DFT results

With HSE06, we obtain for Ba$_{2}$InTaO$_{6}$ (Fm$\bar{3}$m) (remark: without LO-TO splitting) a highest zone-center phonon of 831 cm⁻¹.